{"compound": "Sc₄AuCu₂Cd", "space_group": "R3̄m, no. 166", "method": "DFT-PBEsol", "electronic density of states near the Fermi level (within about 0.4 eV) [states/eV per atom]": 0.884}
{"compound": "CrMoP2", "space_group": "P-3m1", "system": "1 + 1 superlattice", "method": "vdW-DF2", "remark": "doubtful: it includes the strain energy of another functional's geometry", "heat of formation [eV/atom]": -0.2}
{"compound": "ZnCdC₂N₄", "space_group": "P3̄m1, no. 164", "system": "m/n superlattice, m = 3, n = 3", "method": "DFT-HSE06", "calculated E_gap [eV]": 3.5}
{"compound": "SnAt₂", "system": "freestanding sheet, parallel-stacked bilayer, At on top of Sn", "method": "MGGAC", "calculated direct gap Eg,dir [eV]": 2.081}
{"compound": "Ni3Sn", "space_group": "Pmmn", "method": "mBEEF", "electronic density of states near the Fermi level (within about 0.4 eV) [states/eV per atom]": 0.873}
{"compound": "ZrCrV4C2", "space_group": "C2/m", "system": "2 + 2 superlattice", "method": "AM05", "remark": "doubtful: it includes the strain energy of another functional's geometry", "heat of formation [eV/atom]": -0.3}
{"compound": "Sr₃Ca₃SeTeS₄", "space_group": "C2, no. 5", "system": "m/n superlattice, m = 2, n = 2", "method": "DFT-HSE06", "volume per atom [Å³/atom]": 27}
{"compound": "Rb₂K₂AgAuP₂", "space_group": "Pm, no. 6", "system": "m/n superlattice, m = 2, n = 2", "method": "DFT-PBEsol", "electron effective mass [m_e]": 0.33}
{"compound": "W₂IrCo", "space_group": "P4/mmm, no. 123", "method": "r2SCAN+rVV10", "electronic density of states near the Fermi level (within about 0.4 eV) [states/eV per atom]": 0.531}
{"compound": "PdPt2NiSiGe", "space_group": "P3m1", "system": "1 + 1 superlattice", "method": "DFT-r2SCAN", "volume per atom [Å³/atom]": 15}
{"compound": "NbAsP", "space_group": "Cm, no. 8", "method": "r2SCAN+SOC", "heat of formation [eV/atom]": -0.7}
{"compound": "Mo₂RhNi", "space_group": "Pmmn, no. 59", "method": "DFT-r2SCAN", "a-axis lattice constant [Å]": 4.353, "lattice constant b [Å]": 5.309, "cell length c [Å]": 4.759, "density [g/cm^3]": 10.67, "average nearest-neighbor distance [Å]": 2.632, "average distance d_avg from Ni to the 12 nearest atoms [Å]": 2.683}